{"compound": "InAl2NSb2", "space_group": "Imm2", "method": "HSE06", "remark": "doubtful: it includes the strain energy of another functional's geometry", "formation energy [eV per atom]": -0.27}
{"compound": "zinc fluorozirconate (ZnZrF6)", "space_group": "R-3", "method": "r2SCAN+D3(BJ)", "formation energy [eV per atom]": -3.48}
{"compound": "HfTiFe4", "space_group": "F-43m", "method": "PBEsol", "remark": "doubtful", "formation energy [eV per atom]": -0.35}
{"compound": "ScSbS2", "space_group": "P1", "method": "PBEsol", "formation energy [eV per atom]": -1.25}
{"compound": "La4Sc", "space_group": "R-3m", "method": "rMS-RPBEl", "formation energy [eV per atom]": 0.04}
{"compound": "silicon ditelluride (SiTe2)", "space_group": "I-42d", "method": "PBEsol", "formation energy [eV per atom]": 0.00}
{"compound": "Ba2AlBiO6", "space_group": "Fm-3m", "method": "PBEsol", "formation energy [eV per atom]": -2.36}
{"compound": "TlHHfF6", "space_group": "P1", "method": "LDA", "remark": "doubtful: it includes the strain energy of another functional's geometry", "formation energy [eV per atom]": -2.97}
{"compound": "Al2Cl2I3Br", "space_group": "P1", "method": "rVV10", "formation energy [eV per atom]": -1.25}
{"compound": "Mg2MoPt3", "space_group": "P4/mmm", "method": "optB86b-vdW", "remark": "doubtful: it includes the strain energy of another functional's geometry", "formation energy [eV per atom]": -0.65}
{"compound": "Sr6Te3S2Se", "space_group": "C2", "method": "r2SCAN", "formation energy [eV per atom]": -2.20}
{"compound": "Sr2NiCuSb2", "space_group": "P-6m2", "method": "HSE06", "formation energy [eV per atom]": -0.78}
{"compound": "Hf3TiRh4Bi4", "space_group": "P-43m", "method": "PET-OMat-S (machine-learned potential)", "formation energy [eV per atom]": -0.57}
{"compound": "TaIrTiAl", "space_group": "F-43m", "method": "MS2", "remark": "not the ground state", "formation energy [eV per atom]": -0.48}
{"compound": "Ba2GaSi", "space_group": "Amm2", "method": "r2SCAN", "formation energy [eV per atom]": -0.50}
{"compound": "Cs2AlGaF8", "space_group": "I4/mmm", "method": "PET-MAD-S 1.6+D3(BJ) (machine-learned potential)", "formation energy [eV per atom]": -3.37}
{"compound": "osmium disilicide (OsSi2)", "space_group": "P4/mmm", "method": "SevenNet-l3i5 (machine-learned potential)", "formation energy [eV per atom]": -0.29, "measured": "OsSi2 (Cmce): formation enthalpy -114.7 kJ/mol"}
{"compound": "VGeAs", "space_group": "I4mm", "method": "RPA@r2SCAN", "formation energy [eV per atom]": -0.19}
{"compound": "Li2RaSiSe4", "space_group": "I-42m", "method": "PET-MAD-S 1.6 (machine-learned potential)", "formation energy [eV per atom]": -1.35}
{"compound": "ScCa2BiO6", "space_group": "R3", "method": "r2SCAN", "formation energy [eV per atom]": -2.67}
{"compound": "HgGaCl4", "space_group": "P-1", "method": "HSE06+D3(BJ)", "formation energy [eV per atom]": -1.13}
{"compound": "CdZn4Se4Te", "space_group": "Imm2", "method": "r2SCAN+rVV10", "formation energy [eV per atom]": -0.73}
{"compound": "ScFe4Au", "space_group": "F-43m", "method": "r2SCAN+rVV10", "formation energy [eV per atom]": -0.13}
{"compound": "ScIrFeGa", "space_group": "F-43m", "method": "PBEsol", "formation energy [eV per atom]": -0.48}
{"compound": "BaZnIn3", "space_group": "I-4m2", "method": "LDA", "remark": "doubtful: it includes the strain energy of another functional's geometry", "formation energy [eV per atom]": -0.37}
{"compound": "Na3HgF6", "space_group": "R3", "method": "BLYP", "formation energy [eV per atom]": -2.47}
{"compound": "TaRhRu", "space_group": "P6_3/mmc", "method": "r2SCAN", "formation energy [eV per atom]": -0.38}
{"compound": "Li2MgBr3Cl", "space_group": "Amm2", "method": "PBEsol", "formation energy [eV per atom]": -1.72}
{"compound": "Sr2InNbO6", "space_group": "Fm-3m", "method": "LDA", "remark": "doubtful: it includes the strain energy of another functional's geometry", "formation energy [eV per atom]": -2.94}
{"compound": "Ca2Rh3Cd", "space_group": "R-3m", "method": "HSE06", "formation energy [eV per atom]": -0.42}
{"compound": "KRhSe2", "space_group": "P-3m1", "method": "MACE-MPA-0 (machine-learned potential)", "formation energy [eV per atom]": -0.71}
{"compound": "platinum monoboride (PtB)", "space_group": "P-3m1", "method": "RPA@r2SCAN", "formation energy [eV per atom]": -0.15}